DFT results

Task: estimate the r²SCAN shifted to the HSE06 gap result for Y₂Ti₂O₅Se₂ (space group I4/mmm).
Answer: refractive index at long wavelengths 2.50, electronic permittivity 6.27, refractive index at 589 nm 2.83, birefringence at long wavelengths 0.109, birefringence at 589 nm 0.202 and onset of direct absorption at 1 per μm 2.10 eV

Task: estimate the r2SCAN result for Hf₃Fe₈Zn (space group R3m).
Answer: states at the Fermi level 0.76 per eV per atom

Task: estimate the r2SCAN result for YTiSbO₆ (space group P3̄1c).
Answer: distance to the next valence band 0.00 eV

Q: What does r²SCAN+rVV10 give for the 237Np Mössbauer spectrum of KMnNpTe3 (space group P21/m)?
A: The isomer shift against NpAl2 (Np) is 22 mm/s.

Task: estimate the r²SCAN+rVV10 shifted to the HSE06 gap result for Cs₃Rb(O₂)₄ (space group I4̄2m).
Answer: refractive index at long wavelengths 1.55, electronic permittivity 2.39, refractive index at 589 nm 1.59, birefringence at long wavelengths 0.045, birefringence at 589 nm 0.016 and onset of direct absorption at 1 per μm 2.56 eV

Task: estimate the r2SCAN result for SrLaAg₂ (space group P4/mmm).
Answer: mean Bader charge (Sr) 1.29 e, mean Bader charge (La) 1.33 e and mean Bader charge (Ag) -1.31 e

Task: estimate the r2SCAN result for Y₃MgIn (space group Cmcm).
Answer: shear modulus 30.8 GPa, Young's modulus 76.9 GPa, Poisson ratio 0.25, density 4.77 g/cm³, hydrostatic bulk modulus 51.3 GPa and universal anisotropy index 2.7

Task: estimate the r²SCAN shifted to the HSE06 gap result for elpasolite Cs₂NaSmF₆ (remark: 4f levels left out).
Answer: refractive index at long wavelengths 1.50, electronic permittivity 2.26, refractive index at 589 nm 1.51, Abbe number 85, onset of direct absorption at 1 per μm 9.11 eV and computed onset above band gap 0.01 eV

Task: estimate the r2SCAN result for HfIrGa₅ (space group P4/mmm).
Answer: nearest neighbours (Ir–Ga) 2.52 Å, nearest neighbours (Ga–Ga) 2.74 Å and nearest neighbours (Hf–Ga) 2.86 Å

Q: What does r²SCAN+U+rVV10 give for RbAg₂VBr₆ (space group P1)?
A: The energy above hull is 70 meV/atom and the density is 4.79 g/cm³.

Task: estimate the r2SCAN result for MnFe₃ (space group Pm3̄n).
Answer: nearest neighbours (Fe–Fe) 2.30 Å and nearest neighbours (Mn–Fe) 2.57 Å

Task: estimate the r²SCAN+rVV10 result for Ba₂Hg (space group I4/mmm).
Answer: interband ε2 (0.5 eV) 27, interband ε2 (0.75 eV) 27, interband ε2 (1 eV) 22, interband ε2 (1.25 eV) 18, interband ε2 (1.5 eV) 18 and interband ε2 (2 eV) 8.7